compound	space group	functional	modulus of rigidity [GPa]	tensile modulus [GPa]
ThCr2Si2-type SmIr<sub>2</sub>Si<sub>2</sub>	-	DFT (r2SCAN)	115	285
LaNi<sub>4</sub>Cu	P-6m2	DFT (r2SCAN)	59	156
Y<sub>11</sub>Ge<sub>10</sub>	I4/mmm	DFT (r2SCAN)	47	118
shandite Co<sub>3</sub>Sn<sub>2</sub>S<sub>2</sub>	-	DFT (r2SCAN)	63	160
PdCu<sub>2</sub>	I4/mmm	DFT (r2SCAN)	44	123
huanzalaite (magnesium tungstate)	-	DFT (r2SCAN)	67	175
NdFe4P12	Im-3	r2SCAN+rVV10	131	313
Hf<sub>7</sub>As<sub>4</sub>	C2/m	DFT (r2SCAN)	76	194
IrAg3	Cmmm	DFT (r2SCAN)	46	123
Ba<sub>7</sub>Sn(BO<sub>3</sub>)<sub>6</sub>	R-3	DFT (r2SCAN)	31	80
CoZn4	I4/m	r2SCAN+rVV10	55	145
Fe<sub>3</sub>Co<sub>4</sub>Al	P4/mmm	DFT (r2SCAN)	122	305
Mg<sub>3</sub>AlMo<sub>4</sub>N<sub>8</sub>	P6<sub>3</sub>/mmc	DFT (r2SCAN)	192	466
SrCa<sub>3</sub>Pt	Cmmm	DFT (r2SCAN)	11	29
AgCdInPo<sub>3</sub>	Cm	r2SCAN+rVV10	10	27
IrO2	P42/mnm	DFT (r2SCAN)	109	291